Computed values

Task: estimate the PBE0-D3(BJ)//ωB97X-D3(BJ) result for the gas-phase formation of HfH$_2$F$_2$ and HF from HfHF$_3$ and H$_2$ by protonolysis (remark: the same calculation in ωB97M-V missed its lab check on transition metals' reaction enthalpies).
Answer: heat of reaction ΔH at 298 K 214.3 kJ mol⁻¹

Q: What does RPBE give for a single Bi adatom on clean ZrN(100) (remark: the same calculation in r2SCAN+rVV10 missed its lab check on metal adatoms; the program warned about an electronic state)?
A: The adsorption energy relative to the free atom (negative = bound) is -2.222 eV.

Task: estimate the r2SCAN-D4/SMD//B3LYP-D4 result for Zr-O bond breaking by aqueous HF/H$_3$O⁺ etchant in the ZrF$_3$-OSi(OH)$_3$ cluster model of Zr silicate (3 further explicit waters, etchant at 1 mol/L, its parts already together, a path on which the metal first binds the new group) (remark: this method missed its lab check; in ωB97M-V/SMD it lies below a neighboring minimum, so is no barrier from that side; includes the metal's uptake of water; the metal may hold too few waters; forms with a further bridge, which can be much lower, were left out).
Answer: Gibbs free energy of the second transition state (H transfer) relative to the separated reactants at 25 °C -24.8 kJ mol⁻¹

Q: What does G0W0@ωB97X-D3(BJ)//ωB97X-D3(BJ) give for gaseous SiFClBrI (name: bromochlorofluoroiodosilane) (remark: not checked against measurements)?
A: The ionisation energy of occupied level 10, counted from the highest, degenerate levels grouped is 22.0 eV, the ionisation energy of occupied level 11, counted from the highest, degenerate levels grouped is 25.0 eV, the ionisation energy of occupied level 12, counted from the highest, degenerate levels grouped is 26.3 eV and the ionisation energy of occupied level 13, counted from the highest, degenerate levels grouped is 38.0 eV.

Task: estimate the r2SCAN ΔSCF on r2SCAN+rVV10 geometries result for a C atom (in C10H16, which has no bond to the surface; bonded to 3 C; one of 4 alike) of reacted Sr(C5Me5)2 (split into C10H15Sr (on O) and C10H16 (with H from the slab, with no bond to the surface)) on α-cristobalite SiO2(101) with 4.9 single silanols per nm² (coverage 0.61 per nm²) (remark: not checked against measurements; other products may be lower).
Answer: core-level C 1s binding-energy shift (relative to C bonded to 3 C and Sr in gaseous Sr(C5Me5)2) 0.77 eV, initial-state part of the C 1s shift (relative to C bonded to 3 C and Sr in gaseous Sr(C5Me5)2) 1.03 eV and final-state (screening) part of the C 1s shift (relative to C bonded to 3 C and Sr in gaseous Sr(C5Me5)2) -0.26 eV

Q: What does r2SCAN meta-GGA give for an O atom (bonded to 3 Ga and 1 Zn; to 2 Ga and 1 Zn without the defect; 2.88 Å from the defect) at interstitial H (charge -1; as a hydroxyl; nearest metals Zn at 2.4 Å, Zn at 2.5 Å, Ga at 2.6 Å, Zn at 2.7 Å and Ga at 2.9 Å) in amorphous Ga-Zn-O with Ga:Zn = 1:1 (remark: such values missed their lab check; a learned potential made the glass; metals trap two of the electrons; the sign means little, as η is near 1)?
A: The C_Q (e²qQ/h) of ¹⁷O is -3.05 MHz and the EFG asymmetry parameter η is 0.97.

Q: What does B3LYP-D4/C-PCM give for the third transition state in the aqueous cleavage of the Ge-O bond of GeF3-OSi(OH)3 (a cluster model of a silicate of Ge) by HF with H3O⁺ (3 further explicit waters, etchant at 1 mol/L, its parts already together, associative path; at this point: H transfer)?
A: The germanium–oxygen separation along the bond to the leaving group is 1.948 Å and the imaginary-mode frequency ν$_i$ (magnitude) is 384 cm^-1.

Task: estimate the HSE06 on r2SCAN geometries result for a Ga atom (neighbours O at 1.81, 1.84, 1.85 and 1.87 Å; nearest metal Ga at 3.01 Å; 4.33 Å from the defect) at an O vacancy with one H 2.8 Å away (charge 0; as H on metal; the missing O was bonded to 1 In and 2 Ga; the metals nearest to the vacant site are Ga at 2.1 Å, In at 2.2 Å, Ga at 2.6 Å, In at 2.8 Å and Ga at 3.2 Å) in amorphous In-Ga-O with In:Ga = 1:5 (remark: a learned potential made the glass; this form is never the stable one in HSE06).
Answer: s contribution to the local spin moment in the PAW sphere 0.003 electrons, p contribution to the atom's net spin in its projector augmented-wave (PAW) sphere 0.003 electrons and d spin density integrated over the atom's PAW sphere 0.001 electrons

Task: estimate the r2SCAN meta-GGA result for an excess chlorine atom in a-TiN (mean over cells) (remark: not checked against measurements; one hop may have a higher saddle; an unconverged hop may be higher; the chain of hops may not join up in DFT; a learned potential made the glass).
Answer: ΔE$_{ZPE}$ for the activation energy of permeation from Cl$_2$(g) 0.03 eV

Q: What does r2SCAN-D4/SMD//B3LYP-D4 give for the aqueous cleavage of the Sn-O bond of SnF3-OSi(OH)3 (a cluster model of a silicate of Sn) by HF (3 further explicit waters, etchant at 1 mol/L, a path on which the metal first binds the new group) (remark: this method missed its lab check; includes the metal's uptake of water; the metal may hold too few waters; forms with a further bridge, which can be much lower, were left out)?
A: The relative Gibbs energy of the pre-reactive complex (25 °C, separated reactants as zero) is -119.1 kJ mol⁻¹, the G$_{rel}$ of the 1st TS (forming Sn–F bond, 25 °C, zero at separated reactants) is -72.4 kJ mol⁻¹, the ΔG of the first intermediate (bond unbroken, new non-aqua ligand on the metal) vs. separated reactants at 25 °C is -132.3 kJ mol⁻¹, the Gibbs free energy of the second transition state (H transfer) relative to the separated reactants at 25 °C is -129.7 kJ mol⁻¹, the relative Gibbs energy ΔG of INT2 (bond uncleaved, incoming non-water group bound to the metal, 25 °C, separated reactants as zero) is -137.4 kJ mol⁻¹ and the free energy of the third transition state (Sn-O bond breaking) with respect to the isolated reactants at 25 °C is -82.3 kJ mol⁻¹.

Q: What does rev-vdW-DF2 give for the bond-breaking step HCOOH* → COOH* + H* on fluorine-precovered rhodium (111), 9.9 F nm⁻² (1.01 nm² cell) (remark: this method missed its lab check on clean surfaces' barriers; the barrier may be too high, as the path starts above the reactants' lowest state)?
A: The activation barrier relative to the adsorbed reactant is 1.08 eV and the E$_a$,rev (from separately adsorbed products) is 0.82 eV.

Q: What does r2SCAN on HSE06 geometries give for the Sr$_{Hf}$–N$_{O}$ center in HfZrO$_4$ (No. 7) (polar orthorhombic phase, Hf and Zr in alternate (001) planes, charge 0, spin 1/2, on the O site with 2 Hf and 1 Zr at a mean 2.11 Å, about C1 symmetry, nucleus: Zr with 6 O at 1.99 to 2.26 Å and 1 N at 2.19 Å, 2.19 Å from the atom with the most spin) (remark: the isotropic part is numerically unsure by about 3 MHz; the isotropic part lacks core polarization; in a test radical the isotropic part was over 25% off the all-electron value)?
A: The isotropic component of the ⁹¹Zr hyperfine tensor is 9.27 MHz.